Computed values

We ran r2SCAN meta-GGA on PbLa<sub>2</sub>S<sub>4</sub> (lead lanthanum sulfide) (I-42d) and found that its volume per atom is 24.5 A^3/atom. We ran r2SCAN+rVV10 on ordered Zr<sub>0.5</sub>Ti<sub>0.5</sub>SeS<sub>2</sub> (Pm) and found that its electron effective mass m* is 0.30 m0. We ran r2SCAN+D4 on TaNbO<sub>3</sub>Cl<sub>4</sub> (P1) (remark: without LO-TO splitting) and found that its top zone-centre optical mode is 811 cm-1. When K2NiF4-type Rb<sub>2</sub>MgF<sub>4</sub> (I4/mmm) is calculated with r2SCAN+rVV10, the net spin moment is 0.00 μ_B/atom. When BaSnS<sub>2</sub> (barium tin sulfide) (Cc) is calculated with HSE06 hybrid DFT, the calculated E<sub>gap</sub> is 2.27 eV. Measurements on BaSnS2 (monoclinic, P21/c) find a band gap of 2.4 eV. We ran r2SCAN+rVV10 on lithium tetraiodozincate (Li<sub>2</sub>ZnI<sub>4</sub>) (Pmn2<sub>1</sub>) and found that its lowest optical phonon frequency at Γ is 29 cm-1 and its maximum zone-center phonon frequency with LO-TO splitting is 330 cm-1. We ran r2SCAN meta-GGA on PtBeSi (platinum beryllium silicide) (I-42d) and found that its volume per atom is 14.1 A^3/atom. We ran PBE0 on CsMoO2(AsO4) (Fddd) and found that its calculated lowest direct bandgap is 5.06 eV and its calculated density is 4.37 g/cc. When CsScTe<sub>2</sub> (cesium scandium telluride) (P6<sub>3</sub>/mmc) is calculated with r2SCAN, of the electrons alone, at long wavelengths, the optical birefringence is 0.418 and the refr. index is 2.654. When caesium lead iodide (CsPbI<sub>3</sub>) (P6<sub>3</sub>/mmc) is calculated with HSE06 hybrid DFT, the calculated lowest direct bandgap is 3.22 eV. We ran PBE with independent particles and HSE06's gap, at 589 nm on Li<sub>2</sub>Sr<sub>2</sub>As<sub>2</sub>Te (R-3m) (gap: HSE06, wavelength: 589, thickness: 500) (remark: on HSE06's gap) and found that its refractive index n (λ = 589 nm) is 3.10 and its refractive-index anisotropy at 589 nm is 0.696. We ran r2SCAN meta-GGA on Li5TaO5 (C2/m) and found that its net spin moment is 0.00 μ_B/atom. When SbBr3 (Pnma) is calculated with r2SCAN+D4, the calculated E<sub>gap</sub> is 3.40 eV. We ran r2SCAN meta-GGA on YIrC<sub>2</sub> (yttrium iridium carbide) (P4/nmm) and found that its calculated density is 9.71 g/cc, its energy relative to the most stable decomposition products is 271 meV atom⁻¹, its cohesive energy E<sub>c</sub> is 6.83 eV atom⁻¹ and its N(E<sub>F</sub>) is 0.13 per eV per atom. When bismuth(III) arsenate (BiAsO<sub>4</sub>) (P4/nbm) is calculated with r2SCAN, averaged at 300 K, the average hole effective mass is 0.64 m0. We ran r2SCAN meta-GGA on Li2YInO4 (I-4m2) (remark: without LO-TO splitting) and found that its top zone-centre optical mode is 533 cm-1.